{"compound": "bare Ru(0001) surface", "system": "reaction HfCp(NMe2)3 → C11H22HfN3* + H* (by C-H scission; HfCp(NMe2)3 = (cyclopentadienyl)tris(dimethylamido)hafnium) at a full inhibitor layer of diethyl sulfide (bound by Et2S → C2H5S* + C2H5*; 2.5 per nm²), cell footprint 1.57 nm²", "method": "r²SCAN+rVV10", "remark": "an unconfirmed saddle; the inhibitors move aside, over an unknown barrier", "Bader partial charge on the reacting Ru atom in the transition-state structure [e]": 0.09, "Bader partial charge on the reacting C atom in the transition-state structure [e]": 0.28, "Bader partial charge on the reacting H atom in the transition-state structure [e]": -0.10}